DFT results

Hf-substituted 2H-MoS2 (P63/mmc, 4.17% of Mo replaced, N_Hf = 7.7×10²⁰ cm⁻³), neutral dopants periodically arranged in the layered bulk, cell fixed to the undoped r2SCAN+rVV10 one, spin-orbit interaction omitted by TASK on r²SCAN+rVV10 geometries (remark: not checked against measurements; its carriers just fill a band of the ordered array, and might be free in a random alloy) -> energy of the conduction valley at K relative to the valley between Γ and K (undoped host) -0.072 eV, change on doping in the energy of the conduction valley at K relative to the valley between Γ and K 0.031 eV